Calculated properties

Compound  Symmetry  System  Method  Remark  Result
Cd2Zn2S3Se  P3m1, No. 156  neutral v_Cd defect (site 2 of 2), 32-atom cell  GGA-PBEsol  doubtful: the moment doesn't fit the electron count, so bands are partly filled on this k-mesh  net magnetic moment of the simulation cell (spin only) 0.783 Bohr magnetons; largest local spin magnetic moment μ_spin 0.088 Bohr magnetons
orthorhombic Sb2Se3  Pnma  sheet, 1 layer  r2SCAN+D3(BJ)  -  energy of cleavage 0.48 J/m^2